Calculated properties

With r2SCAN+rVV10, we obtain for the (100) surface of BiPdTe (P213) a workfunction of 4.53 eV. Calculations on the (10-10) face of hexagonal W3Fe2Si3 (P6_3/mcm) with DFT-r2SCAN yield a workfunction of 4.86 eV. Calculations on GdGa3 (P63/mmc) with DFT-r2SCAN yield a total magnetic moment per atom of 0.00 μB per atom. Calculations on cubic BaSnO3 (Pm-3m) with the study of doping limits (r2SCAN+rVV10, against HSE06's band edges) yield a p-type doping limit above the VBM of 0.69 eV and an n-type Fermi-level pinning position below the conduction band edge of -1.67 eV. With DFT-r2SCAN, we obtain for the (1 1 1) face of cubic Sc6Mg2O (Fm-3m) (remark: on (111), nearest to Mg and Sc) a r2SCAN final-state (FS) energy of H2 split into neighbouring adsorbates of -2.02 eV. With DFT-r2SCAN, we obtain for the (1 0 -1) face of triclinic Pb16FeZr15O48 (P1) (remark: may be polar) a specific surface energy of 1.03 J m⁻². Calculations on GaAlN2 (P3m1) with DFT-HSE06 yield a computed minimum direct energy gap of 4.21 eV and a computed electronic band gap E_g with SOC included of 4.20 eV. Calculations on the (0001) face of hexagonal CaGa5 (P6/mmm) with DFT (LDA) yield a specific surface energy of 0.61 J m⁻². Calculations on a F interstitial in orthorhombic dimolybdenum carbide (Mo2C) (Pbcn) with DFT-r2SCAN yield a binding energy of a single interstitial F atom of -0.18 eV, a relaxation volume of one F interstitial of 10.0 Å3 and a net spin moment change of the simulation cell after inserting one fluorine atom of 0.00 μ_B. Calculations on orthorhombic Cs2AgNbS4 (Fddd) with an optimally tuned hybrid with spin-orbit coupling yield a computed E_g of 4.01 eV. Calculations on the (100) surface of rock-salt PbSe (Fm-3m) with HSE06, as a correction to r2SCAN+rVV10 yield an ionization energy (HSE06) of 4.50 eV and an EA (HSE06, most stable surface) of 3.75 eV. In the lab, PbSe (Fm-3m) shows an electron affinity of 4.2 eV. Calculations on rhombohedral TiZn3Ga3 (R-3m) with DFT-r2SCAN yield a mass per unit volume of 6.53 g/cm^3, a decomposition energy (negative if stable) of 19 meV/atom, an atomization energy per atom of 2.73 eV/atom and a DOS(E_F) of 0.30 per eV per atom.